Calculated properties

Calculations on the reaction Mo(NtBu)2(NMe2)* + H2 → MoH(NtBu)2* + HNMe2 on methylated amorphous SiO2 (a model of SiOCH), with 2.8 Si-CH3 and 1.4 OH per nm², carrying the product of O-H* + Mo(NtBu)2(NMe2)2 → O-Mo(NtBu)2(NMe2)* + HNMe2 (lateral cell area: 1.45 nm²) with optB88-vdW//r2SCAN+rVV10 (remark: not checked against measurements; one patch of a glass that a learned potential made; the reference surface relaxed to a lower form; the slab may have a lower form) yield an activation energy from the adsorbed state of 1.37 eV, a transition-state energy referenced to the reactants at infinite separation of 1.29 eV, a ΔE_rxn (separated reactants → adsorbed products) of -0.28 eV, a ΔE_rxn (separated reactants → separated products) of 0.90 eV and a by-product desorption energy of 1.18 eV.
Calculations on the reaction H2Se(g) → SeH* + H* (dissociative adsorption) at the two atoms of one dimer (bare Si and bare Si) on otherwise chlorine-covered silicon (001)-(2×1) surface (2.36 nm² slab cell) with HSE06-D3(BJ)//r2SCAN+rVV10 (remark: r2SCAN+rVV10 missed its lab check on barriers) yield an activation barrier relative to the adsorbed state of 0.18 eV, an apparent barrier referenced to separated reactants of -1.19 eV and a ΔE‡_rev of 1.79 eV.